## rhombohedral SbN9 (R-3, No. 148)
HSE12s results
computed smallest direct gap: 3.928 eV
median energy of the optical transitions: 6.854 eV

## rhombohedral Ca3CrO6 (R3, No. 146)
DFT (PBEsol) results
computed smallest direct gap: 1.030 eV

## triclinic Ag2ZnBr2I2 (P1, No. 1)
RS-DDH results
computed smallest direct gap: 3.736 eV

## triclinic Mg3ZnGa2P2N8 (P1, No. 1)
AM05 results
computed smallest direct gap: 2.549 eV

## monoclinic Tl4HClBr2 (P2/m, No. 10)
r2SCAN-L results
computed smallest direct gap: 2.384 eV

## trigonal Ga2SiGeO6 (P31m, No. 157), pressurized to 6 GPa
HSE06 hybrid DFT results
computed smallest direct gap: 5.166 eV
hole mass (harmonic mean over directions): 0.919 m_e

## KLiWO4 (I-4)
r2SCAN meta-GGA results
computed smallest direct gap: 5.518 eV

## monoclinic C5H6O2 (P2_1/c, No. 14)
r2SCAN+D3(BJ) results
computed smallest direct gap: 3.110 eV

## monoclinic C6H6N2OS2 (P2_1, No. 4), pressurized to 2 GPa
DD-PBE0 results
computed smallest direct gap: 3.430 eV

## monoclinic C6H6BrN (P2_1/m, No. 11)
HSE06+D3(BJ) results
computed smallest direct gap: 4.887 eV

## triclinic Mo2FeTe4 (P-1, No. 2)
HSE06 hybrid DFT results
computed smallest direct gap: 0.591 eV

## rhombohedral MgSc2SiSe6 (R-3, No. 148)
DSH results
computed smallest direct gap: 1.402 eV

## ullmannite-type IrBiSe, -1.6% strain applied along the [111] axis
GLLB-SC results
computed smallest direct gap: 1.231 eV

## triclinic C8H6N2O2S4 (P-1, No. 2), pressurized to 1.5 GPa
HISS results
computed smallest direct gap: 2.121 eV
hole mass (harmonic mean over directions): 0.663 m_e

## tetragonal Na2H4AlO4Cl (P4/nmm, No. 129)
HSE06 hybrid DFT results
computed smallest direct gap: 6.443 eV

## triclinic Au2AlGaSSe3 (P1, No. 1)
M06-HF results
computed smallest direct gap: 8.027 eV

## monoclinic ferrocene (C10H10Fe), pressurized to 4 GPa
GW (G0W0@HSE06) results
computed smallest direct gap: 5.371 eV

## sanmartinite (zinc tungsten oxide), +2% biaxial strain parallel to (010)
HSE12 results
computed smallest direct gap: 4.969 eV

## tetragonal Pb4SnS3Se2 (I4/mmm, No. 139), -1% strain applied along the [110] axis
HSE06 hybrid DFT results
computed smallest direct gap: 0.446 eV
energy relative to the unstrained cell: 1.214 meV/atom
uniaxial stress, positive in tension: -1.394 GPa

## monoclinic Y3La3Ta2O14 (C2, No. 5)
HSE06 hybrid DFT results
computed smallest direct gap: 5.377 eV

## rhombohedral In3VO7 (R3m, No. 160), +2% biaxial strain parallel to (0001)
DFT (PBEsol) results
computed smallest direct gap: 2.668 eV

## tetragonal ZnGaAlS4 (I-4, No. 82)
HSE06@PBE results
computed smallest direct gap: 4.015 eV

## InGaAlSb3 (Cm), -1.5% uniaxial strain along [001]
HSE06 hybrid DFT results
remark: doubtful: the k-mesh, or the interpolation on it, may be too coarse
computed smallest direct gap: 1.020 eV

## rhombohedral Li3MoO3H3 (R3, No. 146)
HSE06 hybrid DFT results
computed smallest direct gap: 4.285 eV